When a Si dangling bond (backed by three C) with added CH3 near the interface of SiO2 on the polar faces of 4H-SiC (0.8 Å into the 4H-SiC from interface 1, the Si face, (0001), of 4H-SiC against SiO2) is calculated with HISS (remark: one site in one model; the site was built around H, so may be tight; a lower structure may be missing; its depth differs with its charge; not checked against measurements), the passivation reaction energy (negative if exothermic) exchanging atoms with graphite and H2 molecules (Fermi level at mid-gap of 4H-SiC) is -0.51 eV and the passivation reaction energy (negative if exothermic) from CH4, releasing 1/2 H2 (Fermi level at mid-gap of 4H-SiC) is 0.95 eV.